First-principles data

AlAgSr$_{2}$ in P4/mmm | DFT (LDA) | heat of formation: -0.18 eV atom⁻¹
Nb2Mn3Si in R-3m | SevenNet-l3i5 (machine-learned potential) | heat of formation: -0.43 eV atom⁻¹
AlSbSiSe in P3m1 | r2SCAN+D3(BJ) | heat of formation: -0.33 eV atom⁻¹
KGdO$_{2}$ in R$\bar{3}$m | DFT (r2SCAN) | heat of formation: -2.66 eV atom⁻¹
SnMg$_{2}$GeN$_{4}$ in Pmn2$_{1}$ | PET-OMat-S+D3(BJ) (machine-learned potential) | heat of formation: -0.62 eV atom⁻¹
Ta2Nb3W in Cm | hybrid DFT (HSE06) | heat of formation: -0.01 eV atom⁻¹
IrTi$_{5}$ in Cmmm | hybrid DFT (HSE06) (remark: doubtful: it includes the strain energy of another functional's geometry) | heat of formation: -0.39 eV atom⁻¹
In$_{2}$Zn$_{6}$N in Fm$\bar{3}$m | hybrid DFT (HSE06) | heat of formation: 0.21 eV atom⁻¹
K$_{4}$H$_{4}$Te$_{3}$S in P1 | DFT-PBEsol | heat of formation: -0.55 eV atom⁻¹
Hg$_{7}$MgSSe$_{7}$ in P3m1 | DFT (LDA) (remark: doubtful: it includes the strain energy of another functional's geometry) | heat of formation: -0.31 eV atom⁻¹
Lu2InBiO6 in R3 | r2SCAN+rVV10 | heat of formation: -2.70 eV atom⁻¹
ordered Cd$_{0.5}$Zn$_{0.5}$Se in Cm | optB86b-vdW (remark: doubtful: it includes the strain energy of another functional's geometry) | heat of formation: -0.61 eV atom⁻¹
BiAuF$_{4}$ in I4$_{1}$/amd | SevenNet-l3i5 (machine-learned potential) | heat of formation: -1.69 eV atom⁻¹
BiFeTiNaO$_{6}$ in R3 | OFR2 (remark: doubtful: it includes the strain energy of another functional's geometry) | heat of formation: -1.90 eV atom⁻¹
RbPSSe$_{2}$ in Immm | hybrid DFT (HSE06) | heat of formation: -0.66 eV atom⁻¹
ZnCaOSe in P6$_{3}$mc | DFT-PBEsol | heat of formation: -1.83 eV atom⁻¹
YCaSb in P4/nmm | hybrid DFT (HSE06) (remark: doubtful: it includes the strain energy of another functional's geometry) | heat of formation: -0.95 eV atom⁻¹
ordered AlP$_{0.8}$As$_{0.2}$ in I$\bar{4}$ | DFT (r2SCAN) | heat of formation: -0.72 eV atom⁻¹
BaTiAs2S8 in P-3 | DFT (r2SCAN) | heat of formation: -0.81 eV atom⁻¹
Be$_{4}$Li$_{2}$NaKSb$_{3}$P in Cm | PET-OMAD-S (machine-learned potential) | heat of formation: -0.27 eV atom⁻¹
W$_{2}$VTiN$_{4}$ in Pmm2 | rSCAN (remark: doubtful: it includes the strain energy of another functional's geometry) | heat of formation: -0.98 eV atom⁻¹
Ni$_{3}$NCl$_{2}$I in Pm | DFT (r2SCAN) (remark: doubtful) | heat of formation: -0.31 eV atom⁻¹
MnN in P$\bar{6}$2m | DFT (LDA) (remark: doubtful) | heat of formation: -0.39 eV atom⁻¹
CsRbLi2Mg2O4 in Cm | r2SCAN+D3(BJ)-ATM (remark: doubtful: it includes the strain energy of another functional's geometry) | heat of formation: -2.13 eV atom⁻¹
NiMo in Pmma | r2SCAN+rVV10 (remark: doubtful: it includes the strain energy of another functional's geometry) | heat of formation: 0.02 eV atom⁻¹
CuNi$_{2}$Co in P4/mmm | optPBE-vdW | heat of formation: 0.01 eV atom⁻¹
CuPt$_{6}$Sc in P4/mmm | hybrid DFT (HSE06) | heat of formation: -0.68 eV atom⁻¹
InCuGe in F$\bar{4}$3m | DFT (LDA) | heat of formation: 0.23 eV atom⁻¹
CuPdV$_{2}$ in P4/mmm | hybrid DFT (HSE06) | heat of formation: 0.01 eV atom⁻¹
PbSnS2 in Pmc21 | DFT (LDA) (remark: doubtful: it includes the strain energy of another functional's geometry) | heat of formation: -0.54 eV atom⁻¹
Ta5Zn in P-62m | hybrid DFT (HSE06) | heat of formation: 0.23 eV atom⁻¹
AlTi$_{6}$SiC$_{4}$ in P$\bar{6}$m2 | DFT-PBEsol | heat of formation: -0.89 eV atom⁻¹